When the etch step (*Si)2(*SiH)Si(OH) + HCl(g) → (*Si)2SiCl(OH) + *SiH2 (HCl breaking the Si-Si dimer bond) on Si(100)-(2×1), with one OH and one H on each dimer, and every OH on the same side of the row (1.18 nm² cell) is calculated with rev-vdW-DF2//r2SCAN+rVV10 (remark: not checked against measurements), the reactant adsorption energy before reaction (negative means binding) is -0.51 eV, the reaction energy from the separated reactants to the product is -0.86 eV and the product energy relative to the isolated reactants, at the most favourable site found is -0.94 eV.
When the ligand transfer F* + Al(CH3)3 → CH3* + AlF(CH3)2, which hands CH3 to a top Si atom (originally bonded to 3 O and 1 F) on F-covered α-cristobalite SiO$_2$(101), 4.9 F per nm² (cell area 1.63 nm²) is calculated with rev-vdW-DF2//r2SCAN+rVV10 (remark: not checked against measurements), the reactant adsorption energy before reaction (negative means binding) is -0.38 eV, the reaction energy at infinite separation of both reactants and products is -0.82 eV, the energy change from the separated reactants to the products as adsorbed, desorption not included is -1.32 eV and the energy of the desorbed gaseous product relative to its adsorbed state is 0.50 eV.